First-principles data

According to ωB97M-V//ωB97X-D3(BJ), ZnHI⁺ → H⁺ + ZnI in the gas phase (remark: not checked against measurements) has a dissociation energy (T = 0 K) of 7.23 eV.
According to PBE0-D3(BJ)//ωB97X-D3(BJ), the gas-phase ion-pair formation e⁻ + Ge(OH)(dmamp) → Ge(OH)⁻ + dmamp⁺ (rearranged) + e⁻ (dmamp: 1-dimethylamino-2-methyl-2-propoxo) (remark: not checked against measurements) has a 0 K thermochemical limit for the reaction of 8.45 eV.
At the ωB97M-V/C-PCM//B3LYP-D4 level, the aqueous reaction of the OH⁻ ion with TaO(OH)₂-NHTaO(OH)₂ (a model cluster for the oxidised surface of tantalum nitride) that breaks the Ta–N bond (3 additional explicit water molecules, 1 M etchant, hydrolysis) (remark: this method missed its lab check; the change with temperature is unreliable; the metal has fewer neighbors than in many solids, so may react far more easily than its film; the metal may hold too few waters; ωB97M-V's barriers on metals are below measured ones; forms with a further bridge, which can be much lower, were left out) shows a log10(k_Eyring/s⁻¹) per bond at 80 °C with 1 mol/L etchant of 8.9.
At the r2SCAN-D4//PBE0-D3(BJ) level, the gas-phase reaction Hf(OMe)4 + HF → HfF(OMe)3 + MeOH (remark: not checked against measurements) shows an enthalpy of reaction at 298 K of -50.8 kJ/mol.
At the r2SCAN level, a substitutional nitrogen impurity (N_O) in an amorphous oxide of In and Ga in the atomic ratio 1:1 (remark: a learned potential made the glass; not checked against measurements, and a related check on crystals missed; a single hole may be bound too weakly) shows a standard deviation of the ε(+1/0) transition level across defect sites of 0.52 eV, a standard deviation of the ε(0/-1) transition level across defect sites of 0.34 eV, an intersite standard deviation of the height of the (+1/0) level above the top of the valence band of 0.55 eV and an intersite standard deviation of the height of the (0/-1) level above the top of the valence band of 0.31 eV.
According to r2SCAN, wurtzite Al0.67Sc0.33N with Mg on 18.8% of the cation sites and compensating vacancies on 6.25% of the N sites (stress-free, one quasi-random Al23Sc16Mg9N45 cell) (remark: the same calculation in r2SCAN+rVV10 missed its lab check) has a kt² of 34.5 %.
At the r2SCAN-D4//ωB97X-D3(BJ) level, the gas-phase dissociation MoEtCl → MoCl + C2H5 (remark: not checked against measurements) shows a D_0 of 2.37 eV.
According to r2SCAN+rVV10, the reaction Si-N + HF → Si-F + H-N of one molecule with one Si-N bond in a-SiCN:H with 21 at.% H (modeled as Si₄₆N₃₂C₂₆H₂₈) (at one 1.79 Å Si–N bond selected for a low-energy product, attacked Si coordinated by 1 H and 3 N, leaving N by 3 Si at 89° and 120° to that bond) (remark: not checked against measurements; the glass is a bond-switching model; this glass's gap and easiest reactions may be those of defects) has an energy of the unreacted molecule adjacent to the bond vs. the isolated molecule and guest-free glass of -0.65 eV.
According to RPBE//rev-vdW-DF2, the reaction CoCp2* + O* → Co(cyclo[CCHCHCHCH])(Cp)* + OH* on Co(0001) (remark: this method puts whole depositions too far uphill) has a reaction energy at infinite separation of the adsorbed species of -0.24 eV.
At the rev-vdW-DF2 level, the band of the antisymmetric As-Cl stretch of Cl bonded to As (one mode per cell) at the reacting site after the step AsCl3(g) → AsCl2* + Cl* (at the two atoms of one dimer (bare Si and bare Si)) on Si(001)-(2×1) surface terminated with chlorine except at the reaction site (slab model with a cell area of 2.4 nm²) (remark: the product may have lower forms) shows a harmonic frequency of 363 cm^-1.
According to PBE0-D3(BJ)//ωB97X-D3(BJ), the gas-phase reaction Hf(N(CH3)2)3Cp + cyclo[NHSiH2NHSiH2] → Hf(cyclo[NSiH2NHSiH2])(N(CH3)2)3 + CpH (second reactant: a molecular model of a silazane ring of two Si; surface modeled: silicon nitride) (remark: not checked against measurements; a structure keeps a stray imaginary mode) has an enthalpy barrier at 298 K with respect to the free reactants on the singlet potential energy surface of 81.6 kJ/mol.
At the PBEsol level, Ruddlesden-Popper-type Sr₄Ti₃O₁₀ ((001) film at -3% biaxial strain, space group Cmce, the ideal Ruddlesden-Popper cell's axes a ≤ b, single domain at 0 K and fixed strain) (remark: the same calculation in r2SCAN+rVV10 missed its lab check; the Ruddlesden-Popper cell can't hold tilts that may lower it) shows an avg. static dielectric constant κ of 71.0, a static εr perpendicular to the film surface of 67.9, a static relative permittivity along the a axis of 72.5, a static dielectric constant along b of 72.5 and a static permittivity parallel to the c axis of 67.9.